[PBE+D3(BJ)] ordered MoSe1.5Te0.5 (P-3m1): C33 = 66.11 GPa, C44 = 23.27 GPa, νH = 0.199